{"formula": "EuAuIn2", "sg": "Cmcm, no. 63", "xc": "r2SCAN", "principal component of the electric field gradient at the gold site [×10²¹ V/m²]": -5.16, "EFG asymmetry parameter η at the Au site": 0.93}
{"formula": "HfZrMo", "sg": "I4mm, no. 107", "xc": "r2SCAN", "EFG asymmetry parameter η at the Hf site": 0.00, "EFG asymmetry parameter η at the Zr site": 0.00, "EFG asymmetry parameter η at the Mo site": 0.00}
{"formula": "TaFeNiIr", "sg": "Pmmm, no. 47", "xc": "r2SCAN", "magnitude of the Ir quadrupole coupling constant [MHz]": 118, "max. NQR freq. (Ir) [MHz]": 62.2}
{"formula": "C26H22Cl2IrN6", "sg": "P-1, no. 2", "xc": "r2SCAN+rVV10", "total magnetic moment per atom [μB per atom]": 0.00}
{"formula": "La3AgSn", "sg": "C2/m, no. 12", "case": "119Sn Mössbauer spectroscopy", "xc": "r2SCAN", "principal component of the electric field gradient at the tin site [×10²¹ V/m²]": 12.5, "EFG asymmetry parameter η at the Sn site": 0.34}
{"formula": "Fe7ZnAl4", "sg": "P-3m1, no. 164", "xc": "r2SCAN", "spin polarization at E_F [%]": -27}
{"formula": "tetragonal BaMoO4(001)/orthorhombic Bi2GeO5(100) heterointerface", "xc": "r2SCAN+rVV10 with HSE06 band edges", "remark": "this method missed its lab check", "electron barrier from the substrate into the film [eV]": 1.46}
{"formula": "Sc2S3", "sg": "Fddd", "case": "Gd on Sc's site, site 16g at 0.12 0.12 0.38, in the growth that favours it most", "xc": "r2SCAN with HSE06 band edges", "ΔE_f(q = 0) with the Fermi energy at the VBM [eV]": 0.35}
{"formula": "Ag2Cd3P10", "sg": "R3m, no. 160", "case": "H_{i} center", "xc": "DD-RSH-CAM", "E(+/-) - E_VBM [eV]": 0.99, "E_CBM - E(+/-) [eV]": 0.48}
{"formula": "Ca7Pt2Au2", "sg": "Imm2, no. 44", "xc": "r2SCAN", "principal component of the electric field gradient at the platinum site [×10²¹ V/m²]": -8.84, "EFG asymmetry parameter η at the Pt site": 0.98}
{"formula": "WS2", "sg": "P-6m2, no. 187", "case": "conduction-band electrons", "xc": "HSE06 + spin-orbit coupling", "maximum PF/τ at 300 K [×10¹⁰ W/(m K² s)]": 28, "maximum PF/τ at 600 K [×10¹⁰ W/(m K² s)]": 68, "maximum PF/τ at 900 K [×10¹⁰ W/(m K² s)]": 100}
{"formula": "Al8SbAs7", "sg": "F-43m", "case": "Sb vacancy", "xc": "DD-RSH-CAM", "remark": "further charges may be stable", "E(3+/+) - E_VBM [eV]": 0.09, "E_CBM - E(3+/+) [eV]": 1.71, "E(+/-) - E_VBM [eV]": 1.20, "E_CBM - E(+/-) [eV]": 0.60}